Simulation summary

| Compound | Symmetry | Case | Theory | Result |
|---|---|---|---|---|
| W2GaC | P6_3/mmc | at a pressure of 1.5 GPa | MS-PBEl | average DOS within approximately ±0.2 eV of the Fermi level 0.518 states/eV per atom |
| Mg2HfZrCu4 | P4/mmm | - | PBEsol | average DOS within approximately ±0.2 eV of the Fermi level 0.445 states/eV per atom; VRH shear modulus G 54.44 GPa; Young's modulus (Voigt–Reuss–Hill average) 140.9 GPa; single-crystal elastic constant C11 200.3 GPa; single-crystal elastic constant C12 51.80 GPa; single-crystal elastic constant C13 89.70 GPa |
| WNb | Fd-3m | - | LDA (VWN) | average DOS within approximately ±0.2 eV of the Fermi level 0.669 states/eV per atom; average Fermi velocity 7.116 10⁵ m/s |
| SbTe5 | P2/m | (001) in-plane biaxial strain of +3%, no out-of-plane cell relaxation | OFR2 | average DOS within approximately ±0.2 eV of the Fermi level 0.477 states/eV per atom; E(ε) − E(0) 14.13 meV atom⁻¹; mean in-plane stress σ∥ (positive = tensile) 2.205 GPa |